r2SCAN+rVV10 gives Sb2OSe2 (C2/m) a mass density of 5.77 g/cm3, an E_hull (compound itself excluded from the hull) of 6 meV/atom and a cohesive energy Ec of 3.42 eV per atom.
DFT (r2SCAN) gives Sc3Os3Ge2B (P-6) a calculated band-gap energy of 0.0 eV.
r2SCAN+rVV10 gives YRhSi2(001) surface (Cmcm) a surface energy γ of 1.6 J/m^2.
r2SCAN+rVV10 predicts that Dy2Ge6Se9 (R-3m) has an E_form of -0.7 eV per atom.
DFT (r2SCAN) gives the (02-21) surface of Sr3Al2O6 (R-3c) a surface energy γ of 1.2 J/m^2.
DFT (PBEsol) predicts that Pt3Ga2 (R-3c) has an E_form of -0.5 eV per atom.
r2SCAN+rVV10 gives Li3Zr2TiRh3Sn2Ge (I-4m2) a net magnetization of 0.0 Bohr magnetons per atom.
r2SCAN+rVV10 predicts that ordered GeSe0.8S0.2 (C2/m) has an elastic shear modulus of 51 GPa and an E-modulus of 122 GPa.
r2SCAN+rVV10 predicts that CuSb2 (Fm-3m) has a mass density of 7.34 g/cm3, an E_hull (compound itself excluded from the hull) of 199 meV/atom, a cohesive energy Ec of 3.04 eV per atom and a DOS at the Fermi level of 0.43 per eV per atom.
r2SCAN+rVV10 gives Cu3AsS3 (R3c) an incompressibility of 51 GPa.
Boltzmann equation in PBEsol predicts that ZnGa2GeN4 (I-42m) (temperature: 300, grain: 20) has a directionally averaged lattice thermal conductivity κl at 300 K from the phonon BTE with PBEsol force constants of 89.11 W/(m K), a lowest directional κL at 300 K from the PBEsol phonon Boltzmann transport equation of 87.55 W/(m K), a lattice thermal conductivity anisotropy κ_max/κ_min at 300 K (PBEsol, BTE) of 1.05, a mean frequency-normalised phonon broadening at 300 K from Boltzmann transport with the PBEsol functional of 0.38 %, a coherence fraction κC/κL at 300 K (PBEsol, BTE) of 0.23 % and an average lattice thermal conductivity for a grain size of 20 nm at 300 K (BTE, PBEsol) of 11.08 W/(m K).
hybrid DFT (HSE06) predicts that Sr2PbSnO6 (P21/c) has a calculated smallest direct band-gap energy Eg,dir of 2.38 eV, a mass density of 7.15 g/cm3 and an E_hull (compound itself excluded from the hull) of 7 meV/atom.
DFT (r2SCAN) gives PbThMo10Re2Se6S10 (P-1) an incompressibility of 88 GPa.
DFT (r2SCAN) predicts that MgAg4 (I4/m) has an elastic shear modulus of 30 GPa and an E-modulus of 81 GPa.
derived from AMSET without the carriers' screening of phonons (r2SCAN's bands fitted to HSE06's, with spin-orbit coupling), and from the phonons' Boltzmann equation (r2SCAN+rVV10) predicts that Sr3LaBi3 (C2) has a maximum n-type thermoelectric figure of merit at 600 K (κL scaled from 300 K) of 0.54.
DFT (r2SCAN) predicts that Ga10ON8 (P3m1) has an atomic volume of 12 Å3/atom.
r2SCAN+rVV10 predicts that InSb2S4I (C2/m) has a mass density of 5.00 g/cm3, an E_hull (compound itself excluded from the hull) of 35 meV/atom and a cohesive energy Ec of 3.21 eV per atom.
DFT (r2SCAN) gives Ca2AgSc2Ge2O8(AsO4) (I41/acd) a mass density of 4.62 g/cm3, an E_hull (compound itself excluded from the hull) of 7 meV/atom and a cohesive energy Ec of 5.53 eV per atom.
r2SCAN+U with independent particles and r2SCAN+U's gap predicts that CaTi2O4 (Cmcm) has a high-frequency dielectric constant ε∞ in the independent-particle approximation of 5.04, an optical absorption coefficient α at 589 nm of 2.53 per μm and a photovoltaic efficiency limit for an absorber thickness of 30 nm of 2.8 %.
HSE06+D3 predicts that AgGa2AsP4 (I-42m) has a calculated band-gap energy of 1.5 eV.
an independent-particle absorption spectrum (r2SCAN+rVV10, shifted to HSE06's gap) predicts that lithium niobite (LiNbO2) has a calculated energy of the absorption threshold above the fundamental gap of 0.00 eV, a 589 nm birefringence of 1.347 and a real refractive index (589 nm) of 3.13.
DFT (r2SCAN) predicts that TaON(110) surface (C2/m) has a surface energy γ of 1.0 J/m^2.
DFT (r2SCAN) predicts that ZnBe7O8 (Cmc21) has a net magnetization of 0.0 Bohr magnetons per atom.
DFT (r2SCAN) predicts that Eu2Ag6Zn3In8 (R-3m) has an incompressibility of 67 GPa.